formula  system  functional  remark  initial-state O 1s core-level shift (CLS) from the mean O binding energy in the defect-free film [eV]  defect-induced initial-state shift in the O 1s binding energy of the same atom [eV]
a-InGaZnO₄  O atom (bonded to 2 In and 2 Zn; 3.37 Å from the defect) at an O vacancy (charge +2; the missing O was bonded to 2 In and 1 Zn; nearest metals Zn at 2.0 Å, In at 2.1 Å, In at 2.3 Å, Zn at 2.7 Å and Zn at 3.1 Å)  r²SCAN  not checked against measurements; a learned potential made the glass; without the cell's charged background, about 0.2 eV higher per unit of positive charge; with the core hole its sign may differ  0.95  0.36